Calculated properties

Within r2SCAN+rVV10, Li4AgI5 in R3m is found to have a magnetic moment of 0.00 μB per atom.
Within r2SCAN+rVV10, LuBiO2Cl2 in R3m is found to have a magnetic moment of 0.00 μB per atom.
K2CuInP2 in Ibam was studied in r2SCAN+rVV10, where its magnetic moment equals 0.00 μB per atom.
Pd3Ge in I-4 was studied in r2SCAN meta-GGA, where its magnetic moment equals 0.00 μB per atom.
Within DFT (PBE), Sc2Ir3Sn3 in P63/mcm is found to have a magnetic moment of 0.00 μB per atom.
ZrMoI2Br4 in C2/m was studied in r2SCAN+U+rVV10, where its magnetic moment equals 0.25 μB per atom.
ScIrGa2 in Cmcm was studied in r2SCAN meta-GGA, where its magnetic moment equals 0.00 μB per atom.
Within r2SCAN+U, CsCoO2 in I41/amd is found to have a magnetic moment of 0.00 μB per atom.
YPdSi in P4/nmm was studied in r2SCAN meta-GGA, where its magnetic moment equals 0.00 μB per atom.
Measurements on CoPt (tetragonal, P4/mmm) find a saturation moment per atom of 1.18 μB (low temperature). CoPt in P63/mmc was studied in DFT (PBE), where its magnetic moment equals 1.09 μB per atom.
Fe7NiN2 in Amm2 was studied in r2SCAN meta-GGA, where its magnetic moment equals 1.98 μB per atom.
Within r2SCAN meta-GGA, Sc2NiAl4Si3 in P-3m1 is found to have a magnetic moment of 0.00 μB per atom.
Within r2SCAN+rVV10, K2PtI5 in P4/m is found to have a magnetic moment of 0.00 μB per atom.
GaCr2WO8 in Imm2 was studied in r2SCAN+U (remark: the magnetic order is undecided), where its magnetic moment equals 0.42 μB per atom.
Ba2CoRuO6 in C2/m was studied in r2SCAN+U, where its magnetic moment equals 0.00 μB per atom.
Ti9Ge in Amm2 was studied in r2SCAN meta-GGA, where its magnetic moment equals 0.00 μB per atom.
ErIr4B4 in P2/c was studied in DFT (PBE) (remark: 4f moments left out), where its magnetic moment equals 0.00 μB per atom.
TlCu3Se2 in P-3m1 was studied in r2SCAN meta-GGA, where its magnetic moment equals 0.00 μB per atom.
Within r2SCAN meta-GGA, BaCa2F6 in Immm is found to have a magnetic moment of 0.00 μB per atom.
Within DFT (PBE), SrTeO3 in P63mc is found to have a magnetic moment of 0.00 μB per atom.
CdIn2Te4 in R-3m was studied in r2SCAN+rVV10, where its magnetic moment equals 0.00 μB per atom.
VRu2Ir5 in Cmmm was studied in DFT (PBE), where its magnetic moment equals 0.00 μB per atom.
Ni5Sb in C2/m was studied in r2SCAN meta-GGA (remark: the magnetic order is undecided), where its magnetic moment equals 0.27 μB per atom.
Within r2SCAN+U, Na2MnFeO4 in P2/m is found to have a magnetic moment of 0.00 μB per atom.
V2O3F in Imma was studied in r2SCAN+U, where its magnetic moment equals 0.50 μB per atom.
Within r2SCAN+rVV10, LaTaN2I2 in P2/m is found to have a magnetic moment of 0.00 μB per atom.
LaLuF6 in C2/m was studied in r2SCAN meta-GGA, where its magnetic moment equals 0.00 μB per atom.
Ta3Co2Si3 in Cmcm was studied in DFT (PBE), where its magnetic moment equals 0.00 μB per atom.
Cs4Sb2I3Cl9 in Amm2 was studied in HSEsol, where its magnetic moment equals 0.00 μB per atom.
MgThN2 in P3m1 was studied in HSE06+D3, where its magnetic moment equals 0.00 μB per atom.
Pd6Ge2P in P-6 was studied in r2SCAN meta-GGA, where its magnetic moment equals 0.00 μB per atom.
Within r2SCAN meta-GGA, BaFeCoAs2 in I-4m2 is found to have a magnetic moment of 0.00 μB per atom.